{"formula": "monoclinic Ir2P3N", "sg": "P21", "xc": "TPSS", "hole eff. mass (directional harmonic avg.) [m_e]": 0.305}